HSE06 predicts that the O_As–Vac_Ga complex in zinc-blende GaAs (charge 0, spin 1, about Cs symmetry, nucleus: As with 4 Ga at 2.45 to 2.48 Å, 4.11 Å from the atom with the most spin, mean of 2 alike) (remark: the isotropic part lacks core polarization; in a test radical the isotropic part was over 25% off the all-electron value) has a smallest-magnitude principal value of the ⁷⁵As hyperfine tensor of -0.03 MHz, a ⁷⁵As principal hyperfine coupling constant of intermediate magnitude of -0.60 MHz and a largest-magnitude principal value of the ⁷⁵As hyperfine tensor of 25.2 MHz.